Computed values

formula; space group; case; functional; result
3R beta-CuSCN; R3m; -; r2SCAN+rVV10; net magnetic moment 0.00 μB per atom
AlLiCs2F6; Fm-3m; -; DFT-r2SCAN; "density 4.50 g/cm³; energy above competing phases 77 meV/atom; cohesive energy 4.56 eV/atom"
Y2PtTe2; R-3m; -; r2SCAN+rVV10; formation energy -1.17 eV per atom
IrCa2SiI; R3m; wavelength: 633, thickness: 10; DFT-r2SCAN; "yellowness b* 13; chroma C* 24; share of sunlight that a flat surface absorbs 56 %; transmittance of daylight through a film 10 nm thick 67 %; width of the hyperbolic range of photon energy 0.86 eV; contrast of the reflectance between polarisations at 633 nm 38 points"